Simulation summary

[r2SCAN] LaNiAg (Cmcm, #63): phonon energy at 50% accumulation of the 77 K electrical resistivity = 9.8 meV
[r2SCAN] DyPdGa (Pnma, #62): phonon energy at 50% accumulation of the 77 K electrical resistivity = 8.9 meV
[r2SCAN] Zr3ZnC (Cmcm, #63): phonon energy at 50% accumulation of the 77 K electrical resistivity = 14 meV
[PBEsol+SOC] BaIrAl2 (Cmcm, #63): phonon energy at 50% accumulation of the 77 K electrical resistivity = 9.3 meV